DFT (r2SCAN) predicts that a sheet of Hf3ZrSe8 (+3% uniaxial strain along a shortest lattice vector) has a conduction band minimum below the vacuum level of 5.01 eV.
DFT (PBE) predicts that Fe3Co4Ni5 (No. 47) has a DOS within ~0.4 eV of EF of 0.867 states/eV per atom, a spin polarization ratio near the Fermi energy of -53.62 % and a highest spin moment of any atom of 2.781 Bohr magnetons.